[DFT (PBE)] hexagonal lithium zinc antimonide: unit-cell edge length a = 4.462 Å, c-axis lattice parameter = 7.232 Å, crystallographic density Dx = 5.168 g/cm³, mean nearest-neighbour distance = 2.755 Å, smallest interatomic separation = 2.713 Å; vs expt.: a = 4.431, c = 7.157 Å (GaGeLi type, diffractometer), density 5.222 g/cm³ (GaGeLi type)
[DFT (PBE)] Ti₅CN₄ (R3̄m): N(E) within ~0.4 eV of EF = 0.372 states/eV per atom